Calculated properties

| compound | case | theory | remark | shear domain wall energy (Frenkel-Kontorova model) [eV/nm] | tensile DW energy (FK model) [eV/nm] | domain wall width w_tensile (FK model) [nm] |
|---|---|---|---|---|---|---|
| a bilayer of MoSSe (Se-Mo-S from the bottom) on MoSSe (S-Mo-Se from the bottom) sliding from AbA BcB to AbA CaC stacking | at -2% biaxial strain, sites lettered from the bottom, anions in capitals | rev-vdW-DF2 | not checked against measurements; sensitive to the choice of valence shells | 0.920 | 1.468 | 6.96 |